First-principles data

With an independent-particle absorption spectrum (r2SCAN, shifted to HSE06's gap), we obtain for orthorhombic Ca₂BiO₂(AsO₄) (No. 36) a calculated height of the onset of absorption above the band gap of 0.43 eV, a birefringence at 589 nm of 0.094 and a refractive index at 589 nm of 1.92. With an independent-particle absorption spectrum (r2SCAN, shifted to HSE06's gap), we obtain for delafossite LaCuO2 (R-3m) a calculated height of the onset of absorption above the band gap of 0.12 eV, a birefringence at 589 nm of 0.154 and a refractive index at 589 nm of 2.12. With DFT (r2SCAN), we obtain for cubic strontium cadmium oxide Sr₃CdO₄ (No. 221) (gap: own, wavelength: 589, thickness: 500) a calculated height of the onset of absorption above the band gap of 0.46 eV, a calculated Kane energy of the transition across the least direct gap of 0.48 eV, a refractive index at 589 nm of 2.16 and a birefringence at 589 nm of 0.000. With an independent-particle absorption spectrum (r2SCAN+rVV10, shifted to G0W0's gap), we obtain for MgZn4Te5 (I-4) a calculated height of the onset of absorption above the band gap of 0.03 eV, a birefringence at 589 nm of 0.000 and a refractive index at 589 nm of 2.75.